With PBEsol, we obtain for Au cluster with 2 atoms on a free-standing MoS₂ single layer containing V_S at one in 16 top S sites (best structure from the search, no reaction with the substrate) (remark: the same calculation in r2SCAN+rVV10 missed its lab check) a formation energy per atom with respect to bulk metal of 0.89 eV and an Eb = (E_slab + n E_atom − E_cluster/slab)/n of 2.85 eV. Calculations on a 4-atom Ni cluster on Si(111), with one CH3 on each top Si atom (lowest form found, unreacted with the surface) with PBEsol (remark: the same calculation in r2SCAN+rVV10 missed its lab check; may include a change of the surface itself; an atom lies within the surface; the flat form isn't level) yield a formation energy per atom with respect to bulk metal of 0.60 eV, an Eb = (E_slab + n E_atom − E_cluster/slab)/n of 4.86 eV and a binding energy relative to separate adsorbed clusters of 2 and 2 atoms (positive if bound) of 2.41 eV. Calculations on 2-atom palladium cluster on the (111) surface of copper (best structure from the search, no reaction with the substrate) with RPBE (remark: the same calculation in r2SCAN+rVV10 missed its lab check; this method wrongly makes the bulk metal magnetic) yield a formation energy per atom with respect to bulk metal of 0.44 eV. With PBEsol, we obtain for SiO₂(101)-supported Mo_2 (α-cristobalite phase, 2.4 –OSiMe3 and 2.4 –OH per nm² of surface) (best structure from the search, no reaction with the substrate) (remark: the same calculation in r2SCAN+rVV10 missed its lab check; may include a change of the surface itself; an atom lies within the surface; rests on an intact structure that is metastable against reacting with the surface) a formation energy per atom with respect to bulk metal of 4.42 eV and an Eb = (E_slab + n E_atom − E_cluster/slab)/n of 2.69 eV. Calculations on Pd_6 on clean Ti-terminated TiN(111) (best structure from the search, no reaction with the substrate) with r2SCAN+rVV10 (remark: this method missed its lab check; a larger cell may hold a lower, longer shape; the slab's magnetism may be an artefact; this method wrongly makes the bulk metal magnetic) yield a formation energy per atom with respect to bulk metal of -0.81 eV. Calculations on 4-atom palladium cluster on the (110) surface of tungsten (best structure from the search, no reaction with the substrate) with RPBE (remark: the same calculation in r2SCAN+rVV10 missed its lab check; this method wrongly makes the bulk metal magnetic) yield a formation energy per atom with respect to bulk metal of -0.91 eV. With r2SCAN+rVV10, we obtain for monolayer MoTe₂ with an adsorbed Mo_6 cluster (best structure from the search, no reaction with the substrate) (remark: this method missed its lab check; rests on an intact structure that is metastable against reacting with the surface) a formation energy per atom with respect to bulk metal of 2.73 eV, an Eb = (E_slab + n E_atom − E_cluster/slab)/n of 3.26 eV, a binding energy relative to separate adsorbed clusters of 4 and 2 atoms (positive if bound) of 4.65 eV and a binding energy relative to separate adsorbed clusters of 3 and 3 atoms (positive if bound) of 5.22 eV. With PBEsol, we obtain for Mo_2 cluster on the clean RuO₂(110) surface (best structure from the search, no reaction with the substrate) (remark: the same calculation in r2SCAN+rVV10 missed its lab check; a much lower form may have been missed; rests on an intact structure that is metastable against reacting with the surface; the slab's magnetism may be an artefact) a formation energy per atom with respect to bulk metal of 1.56 eV and an Eb = (E_slab + n E_atom − E_cluster/slab)/n of 5.56 eV. With r2SCAN+rVV10, we obtain for a cluster of 5 copper atoms on a (100)-oriented Si₀.₅Ge₀.₅ substrate whose (2×1) surface is passivated with one H per dimer atom (best structure from the search, no reaction with the substrate) (remark: this method missed its lab check; rests on an intact structure that is metastable against reacting with the surface) a formation energy per atom with respect to bulk metal of 1.32 eV, an Eb = (E_slab + n E_atom − E_cluster/slab)/n of 2.82 eV and a binding energy relative to separate adsorbed clusters of 3 and 2 atoms (positive if bound) of 1.10 eV. Calculations on Co_3/Ge(100)-p(2×2), clean, asymmetric dimers (lowest-energy structure found, surface reactions included) with PBEsol (remark: the same calculation in r2SCAN+rVV10 missed its lab check; may include a change of the surface itself; an atom lies within the surface; it reacts with the surface, and a lower structure may well be missing) yield a formation energy per atom with respect to bulk metal of 0.44 eV and an Eb = (E_slab + n E_atom − E_cluster/slab)/n of 5.38 eV. Calculations on Co_2 on clean monoclinic HfO₂(1̄11) (best structure from the search, no reaction with the substrate) with rev-vdW-DF2 (remark: the same calculation in r2SCAN+rVV10 missed its lab check) yield a formation energy per atom with respect to bulk metal of 2.47 eV and an Eb = (E_slab + n E_atom − E_cluster/slab)/n of 2.70 eV.